DFT results

CuMg₄Y (space group Cmmm), (110) facet
functional: r2SCAN meta-GGA
E_vac − E_F: 3.50 eV

CuTaSi (space group Pnma), (112) facet
functional: r2SCAN meta-GGA
E_vac − E_F: 4.72 eV

Sn₄Pd₄Na (space group I4/m), (001) facet
functional: r2SCAN meta-GGA
E_vac − E_F: 4.35 eV

LiSrO (space group P4/nmm), (110) surface
functional: r2SCAN meta-GGA
E_vac − E_F: 2.20 eV

Sc₅Se₄ (space group R3̄m), (101̄1) facet
functional: DFT (PBEsol)
E_vac − E_F: 3.70 eV

AgZn3 (space group R-3m), (10-14) surface
functional: r2SCAN meta-GGA
E_vac − E_F: 4.51 eV

OsRuW (space group Cmcm), (001) facet
functional: r2SCAN meta-GGA
E_vac − E_F: 4.85 eV

RbZn2Sb2 (space group Pnma), (111) surface
functional: r2SCAN meta-GGA
E_vac − E_F: 3.60 eV

Pb3Th5O4 (space group P4/mmm), (118) surface
functional: r2SCAN meta-GGA
E_vac − E_F: 3.01 eV

WSc₂C₂N (space group P6₃/mmc), (101̄2) facet
functional: r2SCAN meta-GGA
E_vac − E_F: 3.65 eV

Nb₃TmO₆ (space group P6₃22), (0001) facet
functional: r2SCAN meta-GGA
E_vac − E_F: 2.95 eV

InTi₂C MAX phase, (101̄0) facet
functional: r2SCAN meta-GGA
E_vac − E_F: 4.06 eV